Simulation summary

## InGaSbAs (space group No. 156)
CHGNet 0.3.0 (machine-learned potential) results
volume: 29.8 Å³ per atom

## InGaSeTe (space group No. 156)
PET-MAD-S 1.6+D3(BJ) (machine-learned potential) results
bulk modulus: 27 GPa

## SrCdSnH2 (space group P3m1), (11-20) surface, 9.5 Å film
HSE results
calculated smallest direct gap: 1.148 eV

## BAl3P4 (space group No. 9)
GFN1-xTB (tight binding) results
volume: 19.0 Å³ per atom

## HgZn4S5 (space group R3m), (11-20) surface, 7.7 Å film
SevenNet-0 (machine-learned potential) results
surface energy: 0.34 J/m²

## CoAgCuIn (space group P3m1)
GGA-PBE results
density of states within about 0.4 eV of the Fermi level: 0.684 states/eV per atom
spin polarisation near the Fermi level: -40.65 %
largest spin moment on one atom: 1.571 μB

## InGaS2, sheet
PET-MAD-S 1.6+D3(BJ) (machine-learned potential) results
remark: doubtful: the cell and its end members may not have kept one structure
energy of mixing from InS and GaS as such sheets: 12.63 meV/atom

## ZnCdSiGeO6 (space group No. 146)
MACE-MPA-0 (machine-learned potential) results
shear modulus (Hill average): 100.4 GPa
Young's modulus (Hill average): 255.4 GPa
elastic constant C11: 389.4 GPa
elastic constant C12: 156.8 GPa
elastic constant C13: 85.26 GPa
elastic constant C33: 286.8 GPa

## Pt2Ni (space group No. 164)
LDA results
net moment: 0.39 μB per atom

## sodium tetrachlorobismuthate, freestanding sheet
GGA-PBEsol results
lattice constant a: 4.055 Å
mean distance to the nearest neighbour: 2.714 Å
height between the outermost atoms: 3.079 Å
mean distance from Na to its 6 nearest neighbours: 2.834 Å

## Sn2GeSi5C4 (space group No. 6)
GGA-PBE results
remark: doubtful: the cell and its end members may not have kept one structure
energy of mixing from Ge3Si5C4 and Sn3Si5C4 in the Pm structure: 59.89 meV/atom

## nickel monoxide (space group No. 166), copper substituting for nickel, 1 out of 14
GGA-PBEsol results
net spin moment of the cell: 1 μB
largest spin moment on one atom: 1.258 μB

## BaFe2PAs (space group I4mm), (100) surface, 5.8 Å film
RPBE results
remark: doubtful: it includes the strain energy of another functional's geometry
surface energy: 1.34 J/m²

## Hg2Zn4S5Se (space group No. 8), neutral mercury vacancy (next to 3 S and 1 Se), 36-atom supercell, referenced to the pure elements
GGA-PBEsol results
defect formation energy: 2.06 eV

## ScIn2AlN4 (space group No. 111), mercury substituting for aluminum, 1 out of 4
revPBE results
remark: doubtful: it includes the strain energy of another functional's geometry
substitution energy: 6.07 eV

## zinc-blende gallium(III) phosphide, (1 1 0) face, d_slab = 13.5 Å
PBE+D3(BJ) results
ionization potential: 5.30 eV
expt.: ionisation energy = 5.98 eV (single crystal, (110) face, 1x1 surface)